DFT results

compound	space group	measured	method	result
rock-salt AgBr	Fm-3m	density = 6.473 g/cm³ (rock-salt), cohesive energy = 2.55 eV per atom	r2SCAN meta-GGA	density 6.44 g/cm^3; E_hull (compound itself excluded from the hull) -146 meV per atom; cohesion energy 2.56 eV atom⁻¹
La3 Sb1 Se3	R3c	-	DFT (PBEsol)	density 6.83 g/cm^3